Simulation summary

r2SCAN meta-GGA run on Au2SiBi in R-3m, #166 finished: modulus of elasticity in shear = 21.0 GPa, tensile modulus = 58.9 GPa, negative ratio of transverse to axial strain = 0.40, density = 12.4 g/cm3, bulk modulus of elasticity = 99.7 GPa, A^U = 9.1
r2SCAN meta-GGA run on La4Ir2Sn3Ge2 in C2/m finished: elastic tensor component C44 = 47.9 GPa, elastic tensor component C55 = 38.3 GPa, elastic tensor component C66 = 13.7 GPa, elastic tensor component C15 = -8.3 GPa, elastic tensor component C25 = -0.6 GPa, elastic tensor component C35 = -6.1 GPa
r2SCAN meta-GGA run on TiNbZnSn in Pmmm, #47 finished: CIELAB lightness L* = 75, CIELAB red-green coordinate a* = 1, CIELAB b* = 3, chroma C* = 3
r2SCAN meta-GGA run on magnesium arsenide (Mg3As2) in P4_2/nmc, #137 finished: convex hull distance ΔE_hull = 18 meV/atom, cohesive energy = 2.95 eV atom⁻¹, density = 3.12 g/cm3 [experiment: Mg3As2 (Mn2O3 type, Ia-3): density 3.138 g/cm³ (X-ray)]
r2SCAN+rVV10 run on RbSrSb in Pnma, #62 finished: Vzz at the Rb nucleus = 2.40 ×10²¹ V/m², EFG asymmetry (Rb) = 0.76, Rb NQCC (absolute value) = 7.74 MHz, highest NQR transition frequency for Rb = 4.22 MHz, Vzz at the Sr nucleus = 2.32 ×10²¹ V/m², EFG asymmetry (Sr) = 0.38
HSE06 hybrid DFT run on NiTiVS4 in Imma finished: computed bandgap energy = 0.00 eV
r2SCAN meta-GGA run on Sr2MgSn6 in P-3m1, #164 finished: width of the energy range where the principal components of Re ε differ in sign = 0.00 eV, average interband dielectric loss factor ε″ over the 800–2500 nm band = 36
r2SCAN meta-GGA run on Rh4AuZn5 in P4/mmm finished: interband ε2 at 0.5 eV = 44, interband ε2 at 0.75 eV = 31, interband ε2 at 1 eV = 26, interband ε2 at 1.25 eV = 17, interband ε2 at 1.5 eV = 17, interband ε2 at 2 eV = 17
r2SCAN meta-GGA run on BaInF5 in C2/c, #15 finished: average electron effective mass = 0.65 m_0
HSE06 hybrid DFT run on Ba2SbAt in R-3m, #166 finished: computed bandgap energy = 1.60 eV
r2SCAN meta-GGA run on BaV(BF4)F6 in Pnma finished: E_f = -3.36 eV atom⁻¹
r2SCAN meta-GGA run on BaPr2CoS5 in I4/mcm, #140 finished: in-plane (ab) electron effective mass = 2.3 m_0, c-axis electron effective mass = 1.7 m_0